First-principles data

Crystal & System & Method & Remark & Frozen-atom removal energy (to take neutral F far away with every atom frozen) [eV] \\
\hline
amorphous HfO2 with 6.7 OH per nm², then modified (added HF: 0.8 per nm²) & recoil ejection of F from the surface, kick along the outward normal to the F atom, which has 1 F-Hf bond to the surface and lies 0.48 Å below the highest atom, 1.19 nm² cell at 0 K & r²SCAN+rVV10 on r²SCAN geometries & not checked against measurements; a learned potential made the glass & 7.39 \\